Computed values

CH3CHNCH3 on the θ-CuAl2(101) surface terminated by Al and Cu
functional: rev-vdW-DF2
nearest-neighbour C_ads–Al_surf distance: 2.02 Å
nearest-neighbour N_ads–Al_surf distance: 1.92 Å
nearest-neighbour N_ads–Cu_surf distance: 2.07 Å
C-C bond length of the adsorbed species: 1.53 Å
maximum C-N bond length within the adsorbate: 1.49 Å